Computed values

According to r2SCAN+rVV10, monoclinic K3PrAc2Se6 [C2/m, no. 12] has an energy of formation of -2.07 eV/atom.

At the r²SCAN level, Cu2ZnO4 [I41/a] shows an energy of formation of -0.86 eV/atom.

At the r2SCAN+rVV10 level, monoclinic Ca3AsP [C2/c, no. 15] shows an energy of formation of -1.25 eV/atom.

At the r2SCAN+rVV10 level, orthorhombic Rb(N2)(N3) [Pmmn, no. 59] shows an energy of formation of -0.15 eV/atom.

At the r2SCAN+rVV10 level, AgCd2GaSe4 [Pm] shows an energy of formation of -0.54 eV/atom.

According to r²SCAN, Mo6AlSn [Pm-3] has an energy of formation of -0.10 eV/atom.

At the r²SCAN level, NbIr6Al5 [Immm] shows an energy of formation of -0.90 eV/atom.

According to r²SCAN, monoclinic AcP2O6Cl [C2/c, no. 15] has an energy of formation of -2.72 eV/atom.

According to r²SCAN, rhombohedral Y8Ge3SeS4 [R-3m, no. 166] has an energy of formation of -1.85 eV/atom.

According to r²SCAN, orthorhombic Sr2LaF8 [Immm, no. 71] has an energy of formation of -3.90 eV/atom.

According to r²SCAN, TiTa3Nb [C2/m] has an energy of formation of 0.03 eV/atom.

At the r2SCAN+rVV10 level, Mg(N3)2·6H2O [Fmmm] shows an energy of formation of -0.79 eV/atom.